Calculated properties

## NaLiMgO2 (#156)
r²SCAN results
magnetic moment: 0.00 μ_B/atom

## Cs2Co2O5 (#148)
r²SCAN results
density: 3.74 g/cc
cohesive energy of the solid: 4.11 eV per atom